Compound, Symmetry, Theory, Calculated E_gap [eV]
MgCd2Te3, Cc, DD-RSH-CAM with spin-orbit coupling, 2.35
orthorhombic N3 Sc1 Zr2, "Immm, no. 71", HSE, 0.00